First-principles data

transition-state theory on optB88-vdW//r2SCAN+rVV10 gives the reaction O-H* + MoCl5 → O-MoCl4* + HCl at a full inhibitor layer of phenylphosphonic acid (bound by PhPO3H2 + OH* → PC6H6O3* + H2O; 3.4 per nm²) on amorphous SiO2 with 4.1 OH per 100 Å² of surface (at a gas pressure of 10 Pa, in a 1.45 nm² simulation cell) (remark: not checked against measurements; from a constrained structure, not a true saddle; one patch of a glass that a learned potential made; the slab has a lower form; with estimated vibrations) a log10 of the rate constant of the reaction from the adsorbed state in s⁻¹ (400 °C) of -20.5.
transition-state theory on optB88-vdW//r2SCAN+rVV10 predicts that the reaction [C2H3O2]* + Hf(OtBu)4 → OtBu* + [C2H3O2]Hf(OtBu)3 (Hf(OtBu)4 = tetrakis(tert-butoxo)hafnium) at a full inhibitor layer of acetic acid (bound by AcOH + NH2* → C2H3O2* + NH3; 4.3 per nm²) on amorphous Si3N4 with 4.3 NH2 and 4.3 NH per nm² (1.16 nm² cell, gas at 10 Pa) (remark: not checked against measurements; a higher saddle may lie on the way; crowded by its periodic images; from a constrained structure, not a true saddle; its edge-sharing tetrahedra may be unusually reactive; one patch of a glass that a learned potential made; the slab has a lower form; with estimated vibrations) has a log10 of the rate constant of the reaction from the adsorbed state in s⁻¹ (250 °C) of -16.1.